{"formula": "BiScSe", "sg": "P4/nmm", "xc": "r2SCAN+rVV10", "minimum Sc–Se interatomic distance [angstrom]": 2.70, "closest Bi–Bi contact distance [angstrom]": 3.08}
{"formula": "Th₇Os₃", "sg": "P6₃mc", "xc": "DFT (r2SCAN)", "minimum Th–Os interatomic distance [angstrom]": 2.85}
{"formula": "MgZn₂F₆", "sg": "P-31m", "xc": "DFT (r2SCAN)", "minimum Mg–F interatomic distance [angstrom]": 2.02, "minimum Zn–F interatomic distance [angstrom]": 2.03}
{"formula": "Ca2GaAl2", "sg": "C2/m", "xc": "DFT (r2SCAN)", "minimum Ga–Al interatomic distance [angstrom]": 2.64, "minimum Ca–Al interatomic distance [angstrom]": 3.15}
{"formula": "Na₂PuSnCl₈", "sg": "P2/m", "xc": "r2SCAN+rVV10", "minimum Pu–Cl interatomic distance [angstrom]": 2.62, "minimum Sn–Cl interatomic distance [angstrom]": 2.64, "minimum Na–Cl interatomic distance [angstrom]": 2.71}
{"formula": "La2Ni3RhSn4", "sg": "P-4m2", "xc": "DFT (r2SCAN)", "minimum Ni–Sn interatomic distance [angstrom]": 2.53, "minimum Rh–Sn interatomic distance [angstrom]": 2.62, "minimum La–Sn interatomic distance [angstrom]": 3.37}
{"formula": "Cu₂MgF₈", "sg": "P2₁/c", "xc": "DFT (r2SCAN)", "minimum Cu–F interatomic distance [angstrom]": 1.75, "minimum Mg–F interatomic distance [angstrom]": 1.98}
{"formula": "CsVSeS₂", "sg": "P-1", "xc": "r2SCAN+rVV10", "minimum V–S interatomic distance [angstrom]": 2.20, "closest Se–Se contact distance [angstrom]": 2.44, "minimum Cs–S interatomic distance [angstrom]": 3.43}
{"formula": "CrNi₄Rh", "sg": "P-1", "xc": "DFT (r2SCAN)", "closest Ni–Ni contact distance [angstrom]": 2.43, "minimum Cr–Ni interatomic distance [angstrom]": 2.53, "minimum Cr–Rh interatomic distance [angstrom]": 2.53}
{"formula": "LaMg₃Pd", "sg": "P2₁/m", "xc": "DFT (r2SCAN)", "minimum Mg–Pd interatomic distance [angstrom]": 2.78, "minimum La–Pd interatomic distance [angstrom]": 2.97}
{"formula": "Ti₂V₂Ga₃", "sg": "Cmmm", "xc": "DFT (r2SCAN)", "closest V–V contact distance [angstrom]": 2.47, "minimum Ti–V interatomic distance [angstrom]": 2.61, "closest Ga–Ga contact distance [angstrom]": 2.66}
{"formula": "Ca₄HgSn₂", "sg": "R-3m", "xc": "DFT (r2SCAN)", "minimum Ca–Sn interatomic distance [angstrom]": 3.25, "minimum Ca–Hg interatomic distance [angstrom]": 3.27}
{"formula": "Zr₅ZnSb₉", "sg": "P4/n", "xc": "DFT (r2SCAN)", "minimum Zn–Sb interatomic distance [angstrom]": 2.68, "minimum Zr–Sb interatomic distance [angstrom]": 2.99}
{"formula": "NiPt₃B", "sg": "C2/m", "xc": "DFT (r2SCAN)", "minimum Ni–B interatomic distance [angstrom]": 2.01, "minimum Pt–B interatomic distance [angstrom]": 2.17}
{"formula": "Pd₈SnTe₂", "sg": "C2/m", "xc": "DFT (r2SCAN)", "minimum Pd–Te interatomic distance [angstrom]": 2.61, "minimum Pd–Sn interatomic distance [angstrom]": 2.73}
{"formula": "C6H6NNaO3S", "sg": "P21/c", "xc": "r2SCAN+rVV10", "minimum N–H interatomic distance [angstrom]": 1.01, "minimum C–H interatomic distance [angstrom]": 1.08, "closest C–C contact distance [angstrom]": 1.38, "minimum C–N interatomic distance [angstrom]": 1.38, "minimum O–S interatomic distance [angstrom]": 1.46, "minimum Na–O interatomic distance [angstrom]": 2.27}